formula & system & method & remark & log10 of the reaction probability per collision from the gas (300 °C, if the layer doesn't block it) \\
\hline
reaction Ru(acac)3* → Ru(CH3C(O)CHC(CH2)O)(acac)2* + H* on Ru(0001) precovered with 0.6 acac per nm² & 1.59 nm² cell, acac: acetylacetonate & harmonic transition-state theory on rev-vdW-DF2 & this method missed its lab check on clean surfaces' barriers; any barrier to entering the layer is left out; may be too fast, as any rise to the separated fragments isn't counted & 0.0 \\